Within SevenNet-l3i5 (machine-learned potential), B2 ruthenium aluminide (uniaxially strained by -1.2% along [001]) (remark: without LO-TO splitting) is found to have a highest phonon wavenumber at q = 0 (without LO–TO splitting) of 241 cm^-1.

tantalum pentoxide (space group Cmmm) (biaxially strained by -1% in the (010) plane) was studied in DFT (LDA), where its a-axis length equals 3.783 Å, its unit-cell parameter b equals 13.03 Å, its c-axis length equals 3.810 Å, its calculated density equals 7.813 g/cc, its average nearest-neighbor distance equals 1.919 Å and its min. Ta–1NN distance equals 1.896 Å. Experimentally, unstrained Ta2O5 (phase not stated) has a density of 7.93 g/cm³ (298 K).

NbTi (space group Pm-3m) was studied in DFT-PBEsol, where its bulk modulus K equals 146 GPa.

GaAl3N4 (space group Cm) ((001)-plane biaxial strain: -2.25%, cell clamped out of plane) was studied in DFT-PBEsol, where its effective mass of electrons equals 0.29 m_0.